Simulation summary

crystal  case  theory  remark  result
amorphous phase of InGaZnO4 (3 K/ps quench)  Zn atom (neighbours O at 2.02, 2.05, 2.06, 2.07 and 2.10 Å; nearest metal Zn at 2.78 Å), pristine structure from quench run 3  r²SCAN ΔSCF  not checked against measurements; a learned potential made the glass  Zn 2p binding energy relative to the average for zinc in the defect-free film -0.18 eV
a-Ga-Zn-O (cation ratio Ga:Zn = 1:5)  Zn atom (neighbours O at 1.87, 1.91 and 1.97 Å; nearest metal Ga at 2.88 Å; 2.3 Å from the defect) at an O vacancy (charge +2; the missing O was bonded to 1 Ga and 3 Zn; nearest metals Zn at 2.1 Å, Zn at 2.2 Å, Zn at 2.3 Å, Ga at 2.4 Å and Zn at 3.5 Å)  HSE06 ΔSCF on r²SCAN geometries  not checked against measurements; a learned potential made the glass; includes a lasting rearrangement of the glass; without the cell's charged background, about 0.2 eV higher per unit of positive charge  Zn 2p binding energy relative to the average for zinc in the defect-free film 1.20 eV
a-InGaZnO (In:Ga:Zn = 2:1:2)  Zn atom (neighbours O at 2.05, 2.09, 2.10, 2.18 and 2.20 Å; nearest metal Zn at 3.00 Å), pristine structure from quench run 2  LAK ΔSCF on r²SCAN geometries  not checked against measurements; a learned potential made the glass  Zn 2p binding energy relative to the average for zinc in the defect-free film 0.46 eV
a-In-Zn-O (cation ratio In:Zn = 1:1)  Zn atom (neighbours O at 1.90, 2.00, 2.03 and 2.07 Å; nearest metal In at 2.90 Å), pristine structure from quench run 4  HSE06 ΔSCF on r²SCAN geometries  not checked against measurements; a learned potential made the glass  Zn 2p binding energy relative to the average for zinc in the defect-free film 0.19 eV
a-Ga-Zn-O (cation ratio Ga:Zn = 1:2)  Zn atom (with a share of the trapped electrons; neighbours O at 1.97, 2.02 and 2.18 Å; nearest metal Zn at 2.45 Å; 1.6 Å from the defect) at an O vacancy holding one H (charge -1; as H on metal; the missing O was bonded to 1 Ga and 3 Zn; nearest metals Zn at 1.5 Å, Zn at 1.6 Å, Zn at 1.8 Å, Zn at 2.0 Å and Zn at 3.3 Å)  HSE06 ΔSCF on r²SCAN geometries  not checked against measurements; a learned potential made the glass; metals trap two of the electrons, and in HSE06 such forms are almost never as stable as charge +1; without the cell's charged background, about 0.2 eV higher per unit of positive charge  Zn 2p binding energy relative to the average for zinc in the defect-free film 0.18 eV
amorphous Ga-Zn oxide (Ga:Zn = 2:1)  Zn atom (neighbours O at 1.91, 1.93, 2.06 and 2.11 Å; nearest metal Zn at 2.74 Å; 3.86 Å from the defect) at an O vacancy (charge +2; the missing O was bonded to 1 Ga and 2 Zn; nearest metals Ga at 1.9 Å, Zn at 2.9 Å, Ga at 2.9 Å, Zn at 3.0 Å and Zn at 3.1 Å)  r²SCAN ΔSCF  not checked against measurements; a learned potential made the glass; without the cell's charged background, about 0.2 eV higher per unit of positive charge  Zn 2p binding energy relative to the average for zinc in the defect-free film 0.20 eV
a-In-Zn-O (cation ratio In:Zn = 1:3)  Zn atom (neighbours O at 1.93, 2.00, 2.03 and 2.08 Å; nearest metal Zn at 2.78 Å; 2.78 Å from the defect) at interstitial H (charge +1; as a hydroxyl; nearest metals Zn at 2.3 Å, In at 2.5 Å, Zn at 2.7 Å, Zn at 2.7 Å and Zn at 2.8 Å)  LAK ΔSCF on r²SCAN geometries  not checked against measurements; a learned potential made the glass; includes a lasting rearrangement of the glass; without the cell's charged background, about 0.2 eV higher per unit of positive charge  Zn 2p binding energy relative to the average for zinc in the defect-free film -0.11 eV
a-InGaZnO (In:Ga:Zn = 1:1:4)  Zn atom (with a share of the trapped electrons; neighbours O at 1.96 and 1.97 Å; nearest metal Zn at 2.42 Å; 1.66 Å from the defect) at an O vacancy holding one H (charge -1; as H on metal; the missing O was bonded to 4 Zn; nearest metals Zn at 1.5 Å, Zn at 1.7 Å, In at 2.1 Å, Zn at 2.7 Å and Zn at 3.3 Å)  HSE06 ΔSCF on r²SCAN geometries  not checked against measurements; a learned potential made the glass; it may ionize in a larger cell; metals trap two of the electrons, and in HSE06 such forms are almost never as stable as charge +1; without the cell's charged background, about 0.2 eV higher per unit of positive charge  Zn 2p binding energy relative to the average for zinc in the defect-free film -0.24 eV
amorphous In-Ga-Zn oxide (In:Ga:Zn = 1:3:6)  Zn atom (with a share of the trapped electrons; neighbours O at 1.94, 2.02 and 2.49 Å; nearest metal Zn at 2.49 Å; 4.71 Å from the defect) at an O vacancy holding one H (charge -1; as H on metal; the missing O was bonded to 1 In and 2 Zn; nearest metals Zn at 1.8 Å, In at 2.1 Å, Zn at 2.8 Å, Zn at 2.8 Å and Zn at 3.0 Å)  LAK ΔSCF on r²SCAN geometries  not checked against measurements; a learned potential made the glass; it may ionize in a larger cell; metals trap two of the electrons, and in HSE06 such forms are almost never as stable as charge +1; without the cell's charged background, about 0.2 eV higher per unit of positive charge  Zn 2p binding energy relative to the average for zinc in the defect-free film -0.36 eV
a-InGaZnO (In:Ga:Zn = 2:1:1)  Zn atom (neighbours O at 1.91, 1.92, 1.94 and 2.04 Å; nearest metal Zn at 2.86 Å; 2.08 Å from the defect) at an O vacancy (charge +2; the missing O was bonded to 3 In and 1 Zn; nearest metals Zn at 2.1 Å, In at 2.2 Å, In at 2.8 Å, In at 2.9 Å and Ga at 3.1 Å)  HSE06 ΔSCF on r²SCAN geometries  not checked against measurements; a learned potential made the glass; includes a lasting rearrangement of the glass; without the cell's charged background, about 0.2 eV higher per unit of positive charge  Zn 2p binding energy relative to the average for zinc in the defect-free film 0.47 eV
amorphous HfO2 on an amorphous InGa3Zn2O8 substrate  Zn atom (bonded to 4 O at 1.93 to 2.07 Å; 6.7 Å into the amorphous InGa3Zn2O8 from the interface) in a stack  HSE06 ΔSCF  atoms' shifts narrowly missed their lab check; one small model of the interface  Zn 2p binding energy shift relative to the average inside the amorphous InGa3Zn2O8 0.04 eV
a-InGaZnO (In:Ga:Zn = 4:2:3)  metal atom (of those within 4 Å) whose 1s level changes most at interstitial H (charge +1)  r²SCAN ΔSCF  not checked against measurements; a learned potential made the glass; without the cell's charged background, about 0.2 eV higher per unit of positive charge; some sites include a lasting rearrangement of the glass  mean Zn 2p core-level binding-energy shift over 11 Zn sites (relative to the Zn mean in the defect-free film) 0.30 eV; Zn 2p XPS binding-energy shift from the element's average in the defect-free film (lowest of 11 sites occupied by Zn) -0.01 eV; Zn 2p binding energy minus its mean over Zn atoms in the defect-free film, highest of 11 sites where the atom in question is Zn 0.71 eV
a-In-Zn-O (cation ratio In:Zn = 1:2)  Zn atom (neighbours O at 1.92, 1.97 and 2.00 Å; H at 1.75 Å; nearest metal In at 2.78 Å; 1.75 Å from the defect) at an O vacancy holding one H (charge +1; as H on metal; the missing O was bonded to 2 In and 2 Zn; nearest metals Zn at 2.0 Å, Zn at 2.1 Å, In at 2.1 Å, In at 2.4 Å and Zn at 3.4 Å)  HSE06 ΔSCF on r²SCAN geometries  not checked against measurements; a learned potential made the glass; without the cell's charged background, about 0.2 eV higher per unit of positive charge  Zn 2p binding energy relative to the average for zinc in the defect-free film 0.53 eV
amorphous In-Ga-Zn oxide (In:Ga:Zn = 1:1:2)  Zn atom (neighbours O at 1.93, 2.02, 2.02 and 2.03 Å; nearest metal Zn at 2.93 Å; 3.92 Å from the defect) at interstitial H (charge +1; as a hydroxyl; nearest metals Zn at 2.3 Å, In at 2.5 Å, Zn at 2.6 Å, In at 2.7 Å and Zn at 3.2 Å)  LAK ΔSCF on r²SCAN geometries  not checked against measurements; a learned potential made the glass; without the cell's charged background, about 0.2 eV higher per unit of positive charge  Zn 2p binding energy relative to the average for zinc in the defect-free film -0.11 eV
a-InGaZnO (In:Ga:Zn = 5:1:3)  Zn atom (neighbours O at 1.91, 1.98, 2.02 and 2.04 Å; nearest metal Zn at 2.99 Å; 3.75 Å from the defect) at interstitial H (charge +1; as a hydroxyl; nearest metals Zn at 2.4 Å, In at 2.5 Å, In at 2.8 Å, In at 3.0 Å and In at 3.1 Å)  r²SCAN ΔSCF  not checked against measurements; a learned potential made the glass; without the cell's charged background, about 0.2 eV higher per unit of positive charge  Zn 2p binding energy relative to the average for zinc in the defect-free film 0.18 eV
amorphous Al2O3 on an amorphous InGaZn4O7 substrate  Zn atom (bonded to 1 H at 1.80 Å and 3 O at 1.90 to 2.15 Å; bonded to the added H; 0.1 Å into the amorphous InGaZn4O7 from the interface) at an O vacancy with added 2 H (charge +2; 0.1 Å into the amorphous Al2O3 from the interface) in a stack  PBEsol ΔSCF on HSE06 geometries  atoms' shifts narrowly missed their lab check; one small model of the interface; includes a wider rearrangement of the stack; atoms move off their sites  Zn 2p CLS vs. the same atom with the defect absent 0.68 eV; Zn 2p binding-energy shift excluding final-state screening, vs. the same atom with no defect 1.03 eV; screening part of the defect-induced Zn 2p core-level shift (same atom, with vs. without the defect) -0.35 eV
a-InGaZnO (In:Ga:Zn = 5:1:6)  Zn atom (neighbours O at 1.97, 1.98 and 1.98 Å; H at 1.59 Å; nearest metal Zn at 2.84 Å; 1.59 Å from the defect) at an O vacancy holding one H (charge -1; as H on metal; the missing O was bonded to 2 In and 2 Zn; nearest metals In at 1.6 Å, In at 1.9 Å, In at 2.5 Å, Zn at 2.5 Å and Zn at 2.8 Å)  LAK ΔSCF on r²SCAN geometries  not checked against measurements; a learned potential made the glass; it may ionize in a larger cell; metals trap two of the electrons, and in HSE06 such forms are almost never as stable as charge +1; includes a lasting rearrangement of the glass; without the cell's charged background, about 0.2 eV higher per unit of positive charge  Zn 2p binding energy relative to the average for zinc in the defect-free film -0.11 eV
amorphous Al2O3 on an amorphous In3GaZn2O8 substrate  Zn atom (bonded to 3 O at 1.94 to 2.00 Å and 1 In at 2.75 Å; 2.1 Å from the defect's centre; 1.5 Å into the amorphous In3GaZn2O8 from the interface) at an O vacancy with added 2 H (charge +2; 2.0 Å into the amorphous In3GaZn2O8 from the interface) in a stack  HSE06 ΔSCF  atoms' shifts narrowly missed their lab check; one small model of the interface; includes a wider rearrangement of the stack; the passivant doesn't stay bonded at the defect  Zn 2p CLS vs. the same atom with the defect absent 0.53 eV
a-InGaZnO (In:Ga:Zn = 3:1:2)  Zn atom (neighbours O at 1.91, 1.99, 2.06 and 2.18 Å; nearest metal Zn at 2.67 Å; 2.04 Å from the defect) at an O vacancy (charge +2; the missing O was bonded to 1 In, 2 Ga and 1 Zn; nearest metals Zn at 2.0 Å, In at 2.1 Å, Ga at 2.2 Å, Ga at 2.3 Å and In at 3.7 Å)  r²SCAN ΔSCF  not checked against measurements; a learned potential made the glass; includes a lasting rearrangement of the glass; without the cell's charged background, about 0.2 eV higher per unit of positive charge  Zn 2p binding energy relative to the average for zinc in the defect-free film 0.39 eV
a-InGaZnO (In:Ga:Zn = 1:3:2)  Zn atom (neighbours O at 1.90, 2.09, 2.11 and 2.43 Å; H at 1.67 Å; nearest metal In at 2.94 Å; 1.67 Å from the defect) at an O vacancy holding one H (charge -1; as H on metal; the missing O was bonded to 1 In and 2 Ga; nearest metals Ga at 1.5 Å, Ga at 1.7 Å, In at 2.7 Å, Zn at 3.1 Å and In at 3.5 Å)  LAK ΔSCF on r²SCAN geometries  not checked against measurements; a learned potential made the glass; metals trap two of the electrons, and in HSE06 such forms are almost never as stable as charge +1; without the cell's charged background, about 0.2 eV higher per unit of positive charge  Zn 2p binding energy relative to the average for zinc in the defect-free film 0.06 eV
amorphous HfO2 on amorphous InGaZnO4  Zn atom (bonded to 3 O at 1.91 to 1.99 Å; 2.9 Å into the amorphous InGaZnO4 from the interface) in a stack  PBEsol ΔSCF on HSE06 geometries  atoms' shifts narrowly missed their lab check; one small model of the interface  Zn 2p binding energy shift relative to the average inside the amorphous InGaZnO4 -0.07 eV; ΔEB(Zn 2p, initial state) relative to the amorphous InGaZnO4 interior mean 0.08 eV; Zn 2p binding-energy shift due to final-state effects (reference: average line inside the amorphous InGaZnO4 film) -0.15 eV
a-Ga-Zn-O (cation ratio Ga:Zn = 1:1)  Zn atom (with a share of the trapped electrons; neighbours O at 1.99, 2.00 and 2.06 Å; nearest metal Ga at 2.43 Å; 1.84 Å from the defect) at an O vacancy (charge 0; the missing O was bonded to 2 Ga and 1 Zn; nearest metals Ga at 1.4 Å, Zn at 1.8 Å, Ga at 2.1 Å, Ga at 3.3 Å and Zn at 3.3 Å)  LAK ΔSCF on r²SCAN geometries  not checked against measurements; a learned potential made the glass  Zn 2p binding energy relative to the average for zinc in the defect-free film -0.05 eV
a-In-Zn-O (cation ratio In:Zn = 1:5)  Zn atom (neighbours O at 1.99, 2.00 and 2.04 Å; H at 1.66 Å; nearest metal Zn at 2.97 Å; 1.66 Å from the defect) at interstitial H (charge -1; as H on metal; nearest metals Zn at 1.7 Å, Zn at 1.7 Å, In at 2.7 Å, In at 3.0 Å and Zn at 3.0 Å)  HSE06 ΔSCF on r²SCAN geometries  not checked against measurements; a learned potential made the glass; usually not the lowest form at this charge; without the cell's charged background, about 0.2 eV higher per unit of positive charge  Zn 2p binding energy relative to the average for zinc in the defect-free film 0.30 eV
a-In-Zn-O (cation ratio In:Zn = 2:1)  Zn atom (with a share of the trapped electrons; neighbours O at 1.90, 1.94 and 2.19 Å; nearest metal In at 2.72 Å; 1.76 Å from the defect) at an O vacancy holding one H (charge -1; as H on metal; the missing O was bonded to 3 In and 1 Zn; nearest metals Zn at 1.8 Å, In at 1.8 Å, In at 2.2 Å, Zn at 2.9 Å and In at 3.2 Å)  LAK ΔSCF on r²SCAN geometries  not checked against measurements; a learned potential made the glass; it may ionize in a larger cell; metals trap two of the electrons, and in HSE06 such forms are almost never as stable as charge +1; without the cell's charged background, about 0.2 eV higher per unit of positive charge  Zn 2p binding energy relative to the average for zinc in the defect-free film -0.07 eV